monoclinic SnSSe [Cm], biaxially strained by +2% in the (001) plane by DFT-LDA (remark: doubtful) → hole effective mass m_h* harmonically averaged over directions 0.440 mₑ
orthorhombic Ge2N2O [Imm2], +1.5% strain applied along the [010] axis by PBE+D3 → hole effective mass m_h* harmonically averaged over directions 1.439 mₑ, strain energy per atom 1.399 meV per atom, uniaxial stress σ (positive in tension) 2.152 GPa
orthorhombic W3MoS8 [Imm2], biaxially strained by +1.6% in the (010) plane by PBE+D3(BJ) → hole effective mass m_h* harmonically averaged over directions 0.606 mₑ, strain energy per atom 7.713 meV per atom, half-trace of the in-plane stress tensor (compression negative) 4.492 GPa
TaVMoO8 [Cm], +2% uniaxial strain along [001], other dimensions held by r2SCAN+rVV10 → hole effective mass m_h* harmonically averaged over directions 2.392 mₑ
LiAgCl2 [R-3m] by PBE+D3(BJ) → hole effective mass m_h* harmonically averaged over directions 0.992 mₑ, Hill-averaged shear modulus G_H 13.67 GPa, aggregate Young's modulus Y (VRH) 36.93 GPa, elastic tensor component C11 56.89 GPa, elastic tensor component C12 26.93 GPa
orthorhombic HfGeTi2O8 [Pmm2] by GLLB-SC (remark: doubtful) → hole effective mass m_h* harmonically averaged over directions 2.666 mₑ
trigonal TiGeSi2O8 [P3m1] by DFT-LDA → hole effective mass m_h* harmonically averaged over directions 1.820 mₑ
monoclinic Zr2As3NS12 [Pm] by r²SCAN (remark: doubtful) → hole effective mass m_h* harmonically averaged over directions 0.976 mₑ